Calculated properties

Q: What does PW91 give for TiW (Pm-3m, #221) (remark: doubtful: it includes the strain energy of another functional's geometry)?
A: The ΔH_f is 0.08 eV per atom.

Task: estimate the DFT (PBE) result for InGaTe2 (P4/mmm).
Answer: V/N 28.7 Å3/atom

Q: What does PET-OMat-S+D3(BJ) (machine-learned potential) give for InGa3Se4 (P3m1, #156) (remark: without LO-TO splitting)?
A: The top zone-centre optical mode is 293 1/cm.

Task: estimate the DFT (PBE) result for trigonal BaSi2 (P-3m1).
Answer: lowest Γ-point phonon frequency excluding acoustic modes (imaginary reported as negative) 135.0 1/cm